DFT results

We ran r2SCAN+rVV10 + transition-state theory with a kT/h prefactor on the •Ga≡N3 defect near the interface of SiO₂ on polar-face Al₀.₂₅Ga₀.₇₅N (0.6 Å into the Al0.25Ga0.75N from interface 1, the metal face, (0001), of Al0.25Ga0.75N against SiO2, total charge 0, reaction: among the atoms of Ga• + H2S, a step that breaks Ga-O and S-H and forms Al-S, Ga-O and O-H) (remark: one path at one site in one model; a more direct path may be much lower; not checked against measurements) and found that its log₁₀ of the forward reaction rate (s⁻¹) including zero-point energy at 125 °C is 1.3, its log₁₀ of the forward reaction rate (s⁻¹) including zero-point energy at 400 °C is 6.3, its decadic logarithm of the ZPVE-corrected rate constant of the reverse reaction in s⁻¹ at 125 °C is 0.1 and its decadic logarithm of the ZPVE-corrected rate constant of the reverse reaction in s⁻¹ at 400 °C is 5.6.
We ran HSE06 on Y on Zr's site next to a vacancy of O in HfZrO4 in Pc (polar orthorhombic phase, Hf and Zr in alternate (001) planes, charge +2, spin 1/2, on the O site with 1 Hf and 2 Zr at a mean 2.11 Å, about C1 symmetry, nucleus: O with 1 Zr at 2.13 Å, 2 Hf at 2.18 Å and 1 Y at 2.79 Å, 2.62 Å from the atom with the most spin) and found that its ¹⁷O HFC principal value A_ii (lowest in magnitude) is -2.39 MHz, its principal component of A(¹⁷O) with the second-largest magnitude is -2.54 MHz, its oxygen-17 hyperfine interaction tensor eigenvalue farthest from zero is -19.9 MHz and its core-polarization contribution to the ¹⁷O isotropic hyperfine coupling constant is 4.75 MHz.
We ran PBEsol ΔSCF on r2SCAN+rVV10 geometries on an N atom (in C4H13N2Si; bonded to 2 C and Si; accepting an H bond from O) of the adsorbed product of the step O-H* + SiH(NMe2)3 → O-SiH(NMe2)2* + HNMe2 on TiO₂(001) (anatase, hydroxylated, terminal OH at 4.7 nm⁻²) (surface concentration Γ = 0.78 nm⁻²) (remark: its lab check passed, but had no case like this; the real surface's full reconstruction is left out; the product may have lower forms) and found that its binding energy E_b of the nitrogen 1s level with respect to the vacuum level of the surface without adsorbates (calibrated to one measured line) is 404.50 eV.
When a pair made of W on the In site and a Zn-on-Ga antisite (WIn–ZnGa) in IGZO in P2/m (Ga and Zn ordered in rows, charge +1, spin 1/2, on the In site with 6 O at a mean 2.19 Å, about C1 symmetry, nucleus: Ga with 5 O at 1.86 to 2.12 Å, 3.64 Å from the atom with the most spin) is calculated with r2SCAN on HSE06 geometries (remark: the isotropic part lacks core polarization; in a test radical the isotropic part was over 25% off the all-electron value), the A_iso(⁶⁹Ga) is 38.9 MHz and the anisotropic part (A∥ − a_iso)/2 of the ⁶⁹Ga hyperfine interaction is 1.44 MHz.
When the band of the in-plane vibration of H bonded to three Rh (the higher in wavenumber of 2 such; 5 modes per cell) at the reacting site before the step SiH3* → SiH2* + H* (earlier: SiH4 dissociates at its bond to H) on Rh(111) with no preadsorbed species (cell area 1.0 nm²) is calculated with r2SCAN+rVV10 (remark: such values missed their lab check in r2SCAN+rVV10; two H had left the Si atom beforehand, which the equation doesn't show), the harmonic band position averaged over modes with intensities as weights is 761 1/cm and the ω_harm (D in place of H) is 538 1/cm.
We ran LAK on r2SCAN geometries on an O atom (bonded to 1 In and 2 Ga at 1.84 to 2.36 Å) in amorphous oxide of In and Ga in the atomic ratio 1:5 (undefected host, quenched structure no. 5) (remark: such values missed their lab check; a learned potential made the glass) and found that its electric quadrupole coupling constant C_Q of the O-17 nucleus is 3.83 MHz.
When Al(N(CH3)2)2Cp adsorbed on Al-terminated D023-ZrAl3(110) is calculated with optB88-vdW//rev-vdW-DF2 (remark: the same calculation in rev-vdW-DF2 missed its lab check), the E_form vs. Al(N(CH₃)₂)2Cp(g) is -3.08 eV and the formation energy referenced to solid Al and gas-phase CH₄, NH₃ and H₂ is 5.84 eV.
When vacancy-mediated Au diffusion in hafnium carbide in Fm-3m (C-substitutional, in a pair with V_C, rich limits at Δμ_i = 0 or zero vacancy formation energy, whichever is reached first, without other compounds) is calculated with RPBE on r2SCAN geometries (remark: the same calculation in r2SCAN missed its lab check; diffusion in real samples may be far faster), the Hf-rich activation energy for diffusion via equilibrium vacancies is 3.51 eV and the C-rich activation energy for diffusion via equilibrium vacancies is 4.64 eV.
We ran RPBE at r2SCAN's lattice on Mg on Si's site next to S on O's site in alpha-quartz SiO2 in P3221 (charge +2, C1 symmetry) and found that its average S–O bond length over 2 bonds to the defect S is 1.633 Å.
We ran HISS + transition-state theory with a kT/h prefactor on a Si dangling bond (backed by three O) near the interface of SiO2 on Si0.75Ge0.25(110) strained to Si (4.3 Å into the amorphous SiO2 from interface 2, total charge 0, reaction: Si-H → bare Si + H on a nearby anion) (remark: one path at one site in one model; the same calculation in HSE06 missed its lab check) and found that its log₁₀ of the forward reaction rate (s⁻¹) including zero-point energy at 125 °C is -37.8 and its log₁₀ of the forward reaction rate (s⁻¹) including zero-point energy at 400 °C is -16.8.
We ran ωB97M-V/C-PCM//B3LYP-D4 on the aqueous cleavage of the Si-Si bond of SiH(NH2)2-SiH3 (a cluster model of silicon-rich nitride) by water (in neat water with 3 additional explicit waters, associative route) (remark: this method missed its lab check) and found that its complexation free energy at 25 °C (reactant complex minus separated reactants) is 22.3 kJ/mol, its first transition-state Gibbs energy referenced to infinitely separated reactants (silicon–oxygen bond formation and 2 hydrogen transfers, 25 °C) is 79.0 kJ/mol, its Gibbs energy change from the separated reactants to the first intermediate (adduct) at 25 °C is 0.3 kJ/mol, its Gibbs free energy change from the isolated reactants to the second transition state (hydrogen transfer) at 25 °C is 30.9 kJ/mol, its Gibbs free energy of the second intermediate (adduct) relative to the separated reactants at 25 °C is 8.6 kJ/mol and its ΔG(isolated reactants → TS3) at 25 °C with the Si-O bond forming in TS3 is 43.1 kJ/mol.
When the Al(N(CH₃)₂)2(EtCp) adsorbate on the Al/Ru-terminated RuAl(110) surface is calculated with r2SCAN+rVV10//rev-vdW-DF2 (remark: the same calculation in rev-vdW-DF2 missed its lab check; an adsorbate's ring lies on the surface, and has nearly left its metal; the slab's lower magnetic state isn't used), the adsorption energy E_ads (negative = bound) is -4.58 eV and the formation energy referenced to solid Al and gas-phase CH₄, NH₃ and H₂ is 7.12 eV.
We ran r2SCAN on an O atom (bonded to 2 In and 1 Zn; to 2 In and 2 Zn without the defect; 2.77 Å from the defect) at an O vacancy holding one H (charge +1; as H on metal; the missing O was bonded to 2 In and 1 Zn; nearest metals Zn at 2.0 Å, In at 2.1 Å, In at 2.5 Å, Zn at 2.8 Å and Zn at 3.2 Å) in amorphous oxide of In and Zn in the atomic ratio 1:5 (remark: not checked against measurements; a learned potential made the glass; without the cell's charged background, about 0.2 eV higher per unit of positive charge; with the core hole its sign may differ) and found that its initial-state chemical shift of the O 1s binding energy from its mean in the defect-free film is -0.23 eV and its ΔE_B(O 1s, initial state) with respect to the same site in the defect-free cell is 0.33 eV.
We ran r2SCAN on an O atom (bonded to 2 In and 1 Ga; 3.94 Å from the defect) at an O vacancy (charge +2; the missing O was bonded to 1 In and 2 Ga; nearest metals In at 2.0 Å, Ga at 2.3 Å, Ga at 2.5 Å, Ga at 3.5 Å and Ga at 3.7 Å) in a-InGaZnO (In:Ga:Zn = 2:3:1) (remark: not checked against measurements; a learned potential made the glass; includes a lasting rearrangement of the glass; without the cell's charged background, about 0.2 eV higher per unit of positive charge; with the core hole its sign may differ) and found that its initial-state chemical shift of the O 1s binding energy from its mean in the defect-free film is -0.46 eV and its ΔE_B(O 1s, initial state) with respect to the same site in the defect-free cell is 0.00 eV.
We ran r2SCAN on r2SCAN+rVV10 geometries on intact adsorbed WF6 on OH/NH-terminated β-Si₃N₄(0001) with 6.0 OH nm⁻² and 6.0 NH nm⁻² (surface concentration Γ = 0.67 nm⁻²) (remark: the surface is metastable, as it has a lower form; a bond of the surface opens) and found that its vacuum-level shift upon adsorption (vs. the adsorbate-free surface) is 0.49 eV.
We ran r2SCAN on a pair made of Hf on the Al site and an O vacancy defect (HfAl–VO) in α-aluminum oxide in R-3c (net charge +1 e) (remark: such values missed their lab check) and found that its ΔE_B(O 1s) w.r.t. perfect bulk (initial-state approx., 1 atom, 2.2 Å from defect center) is 0.80 eV, its ΔE_B(O 1s) w.r.t. perfect bulk (initial-state approx., 1 atom, 2.3 Å from defect center) is 0.71 eV, its initial-state chemical shift of the O 1s binding energy with respect to the defect-free host, averaged over 2 atoms located 2.4 Å from the center of the defect is 0.84 eV, its ΔE_B(O 1s) w.r.t. perfect bulk (initial-state approx., 1 atom, 2.7 Å from defect center) is 0.69 eV, its initial-state chemical shift of the O 1s binding energy with respect to the defect-free host, averaged over 2 atoms located 2.8 Å from the center of the defect is 0.57 eV and its ΔE_B(O 1s) w.r.t. perfect bulk (initial-state approx., 1 atom, 2.9 Å from defect center) is 0.51 eV.